Calculated properties

Within r2SCAN, NiZn4 (space group I4/m) is found to have a V/N of 12.8 Å³/atom.

Within r2SCAN+rVV10, Sr4Bi2O (space group I4mm) is found to have a V/N of 31.2 Å³/atom.

Within r2SCAN, tetragonal SrPtAl (space group #129) is found to have a V/N of 23.5 Å³/atom.

orthorhombic K2AgCaCl5 (space group #36) was studied in r2SCAN+rVV10, where its V/N equals 26.3 Å³/atom.